ωB97M-V//r²SCAN+rVV10 gives the reaction [C6H5FN]* + HfCl4 → Cl* + [C6H5FN]HfCl3 at a full inhibitor layer of FC6H4NH2 (bound by FC6H4NH2 + OH* → C6H5NF* + H2O; 3.3 per nm²), less one molecule per cell, on a-HfO2 (6.7 OH/nm²) (1.19 nm² of surface per supercell) (remark: not checked against measurements; one patch of a glass that a learned potential made) a reaction energy to the fully separated products, referenced to the separated reactants of -0.02 eV.

rev-vdW-DF2//r²SCAN+rVV10 gives the reaction Ru(EtCp)2 → C14H17Ru* + H* (by C-H scission, on the surface's metal atoms; Ru(EtCp)2 = bis(ethylcyclopentadienyl)ruthenium) at a full inhibitor layer of diethyl sulfide (bound by Et2S → C2H5S* + C2H5*; 2.2 per nm²), less one molecule per cell, on bare (100) face of TiN (1.78 nm² of surface per supercell) (remark: not checked against measurements; other bonds change too; the inhibitors move aside, over an unknown barrier) a final-state energy with products adsorbed, relative to reactants at infinite separation of 0.19 eV.

optB88-vdW//r²SCAN+rVV10 gives the reaction Mo(NMe2)3* + H2 → MoH(NMe2)2* + HNMe2 on methylated amorphous SiO2 (a model of SiOCH), with 2.8 Si-CH3 and 1.4 OH per nm², carrying the product of O-H* + Mo(NMe2)4 → O-Mo(NMe2)3* + HNMe2 (1.45 nm² of surface per supercell) (remark: not checked against measurements; a structure isn't fully relaxed; one patch of a glass that a learned potential made; the reference surface isn't in its lowest form; the reference surface relaxed to a lower form; the slab may have a lower form) a final-state energy with products adsorbed, relative to reactants at infinite separation of -0.06 eV, a reaction energy to the fully separated products, referenced to the separated reactants of 0.85 eV and an energy of desorption of the volatile product of 0.90 eV.

optB88-vdW//r²SCAN+rVV10 gives the reaction HfCl4 → HfCl3* + Cl* at a full inhibitor layer of butylsilane (bound by SiH3(nBu) → SiC4H10* + H2; 6.3 per nm²), less one molecule per cell, on bare Ru(0001) (1.57 nm² cell) (remark: not checked against measurements; the inhibitors move aside, over an unknown barrier; the reference layer relaxed to a lower form) a final-state energy with products adsorbed, relative to reactants at infinite separation of 1.13 eV.